Simulation summary

GGA-PBE predicts that Zr2Co2Sn [P4/mbm] has a magnetic moment of 0.0 μB/atom. r2SCAN+U predicts that K3SrCo4O8 [P-4] has a magnetic moment of 0.1 μB/atom. r2SCAN+U predicts that La3Mn2Sb3O14 [R-3m] has a magnetic moment of 0.0 μB/atom. r2SCAN+U gives CoB2O4 [Pc] a magnetic moment of 0.0 μB/atom. r2SCAN+rVV10 predicts that Li2Ba2OTe2 [I4/mmm] has a magnetic moment of 0.0 μB/atom. r2SCAN+rVV10 predicts that CuCl2 [P21/c] has a magnetic moment of 0.0 μB/atom. r²SCAN gives Mn5As2Se2 [Cccm] a magnetic moment of 0.0 μB/atom. r2SCAN+rVV10 gives LiLuSe2 [R-3m] a magnetic moment of 0.0 μB/atom. HSE06 gives RbPdF3 [R-3m] a magnetic moment of 0.2 μB/atom. r2SCAN+rVV10 predicts that KCu3Se3 [Fmmm] has a magnetic moment of 0.0 μB/atom. r2SCAN+rVV10 gives HoScO2Br2 [Pmmn] (remark: 4f moments left out) a magnetic moment of 0.0 μB/atom. HSEsol predicts that Na2SiN2 [Ibam] has a magnetic moment of 0.0 μB/atom.